We ran SevenNet-0 (machine-learned potential) on ordered Sn0.5Ge0.5S0.5Te0.5 (space group Cm, monoclinic) (remark: doubtful: it relaxed to a cell whose proportions differ from the given one's by over 8%; without LO-TO splitting) and found that its highest optical phonon frequency at Γ is 239 cm⁻¹.
When ordered Al0.5In0.5Te (space group I222, orthorhombic) is calculated with MS0, the mean atomic volume is 30.0 Å^3/atom.
When CaGe3S4 (space group Pm, monoclinic) (+2.4% (010) biaxial strain) is calculated with r2SCAN+rVV10, the strain energy is 5.455 meV/atom and the mean biaxial stress (tension positive) is 1.682 GPa.
We ran OFR2 on YCoC2 (space group Amm2, orthorhombic) and found that its DOS within ~0.2 eV of EF is 0.390 states/eV per atom and its average electron speed at the Fermi level is 2.282 10⁵ m/s.
We ran GGA-PBEsol on Ba2MgAl7 (space group P-4m2, tetragonal) and found that its lowest ω_opt(Γ) (< 0 if imaginary) is 67.85 cm⁻¹, its e-ph resistivity at 300 K (I ∥ ab) is 18.71 μΩ·cm, its phonon contribution to the c-axis resistivity at 300 K is 85.89 μΩ·cm, its EPC constant λ is 0.258 and its electronic MFP λe (T = 300 K) is 12.69 nm.
We ran DD-r2SCANH on BaZnTe2O7 (space group Ama2, orthorhombic) (-1% (001) biaxial strain) and found that its calculated min. direct gap is 4.818 eV.
We ran optB88-vdW on Ba2Ag2S2Se (space group C2/m) (-1.5% biaxial strain in the (001) plane) and found that its mean biaxial stress (tension positive) is -1.364 GPa.
When Ti3GaC (space group Cmcm, orthorhombic) (under uniaxial strain of -0.8% in the [001] direction) is calculated with r2SCAN meta-GGA, the lattice parameter a is 3.138 Å, the b-axis length is 10.70 Å, the unit cell dimension c is 8.334 Å, the mass per unit volume is 5.351 g/cm3, the avg. NN distance rNN is 2.228 Å and the shortest bond length from Ti to its first coordination sphere is 2.107 Å.
When CsRbIn2Cl6 (space group Cm) is calculated with GGA-PBEsol (remark: without LO-TO splitting), the highest optical phonon frequency at Γ is 304 cm⁻¹.
When YScO4 (space group Cm) (at 6 GPa) is calculated with GGA-PBEsol, the mean atomic volume is 11.2 Å^3/atom.
We ran HSE06 hybrid DFT on BaSrO4 (space group Cmmm) (remark: doubtful: it includes the strain energy of another functional's geometry) and found that its mixing enthalpy with respect to I4/mmm BaO2 and I4/mmm SrO2 is 27.47 meV/atom.
We ran GGA-PBEsol on SiO2 (space group Cc, monoclinic) and found that its lowest ω_opt(Γ) (< 0 if imaginary) is 36.08 cm⁻¹, its direction-averaged optical dielectric constant is 2.222 and its directionally averaged long-wavelength refractive index is 1.491. Experimentally, it has a refractive index of 1.47 (tridymite, at 589 nm, average over directions). Experimentally, SiO2 (phase not stated) has an electronic permittivity of 2.37.
When PbRuTeO6 (space group P312, trigonal) is calculated with SOGGA, the mean atomic volume is 14.0 Å^3/atom.
When Cs2SrMg2S4 (space group C2/m, monoclinic) is calculated with HSE06 hybrid DFT (remark: without LO-TO splitting), the highest optical phonon frequency at Γ is 390 cm⁻¹.
When Pt2AgB (space group Cmmm) is calculated with MS-PBEl, the DOS within ~0.4 eV of EF is 0.353 states/eV per atom.
We ran GGA-PBEsol on Zn2CdAl3Bi3Te3 (space group Cm) and found that its mean atomic volume is 30.9 Å^3/atom.